Computed values

With B3LYP-D4/C-PCM with no outer waters, we obtain for Cu(C3H4N2)3⁺ (aq) (trigonal planar, singlet, ligand bound by 3 ring N, protonated at ring N ×3; ligand, in any protonation state: imidazole) a N-H bond length of the most positive H of 1.018 Å, a zero-point energy of 574.8 kJ/mol and a coordination number of Cu of 3.